When the etch step (*Ge)GeHF2 → *GeF + GeHF(g) (GeHF leaving) on Ge(111) surface with each topmost Ge atom bonded to one H atom (computational cell spanning 1.25 nm² in the surface plane) is calculated with r2SCAN+rVV10, the length of the new Ge-F bond in the product is 1.77 Å.